{"compound": "RhF6 adsorbed on a MnP-type RhSi(011) slab (axes b < a < c), Si-terminated and precovered with 12.6 H per nm²", "system": "1.58 nm² cell", "method": "rev-vdW-DF2", "remark": "it may split as it lands", "closest F(ads)–Si(surf) contact [Å]": 1.67, "closest F(ads)–Rh(surf) contact [Å]": 2.29, "longest rhodium-fluorine bond length in the adsorbate [Å]": 2.24}
{"compound": "IrF6 adsorbed on Si-terminated IrSi(011) (axes b < a < c) precovered with 7.6 CH3 per nm²", "system": "1.57 nm² cell", "method": "rev-vdW-DF2", "remark": "the layer rearranges into a higher form than its reference, and a lower one may exist", "closest F(ads)–Si(surf) contact [Å]": 1.71, "longest iridium-fluorine bond length in the adsorbate [Å]": 2.23}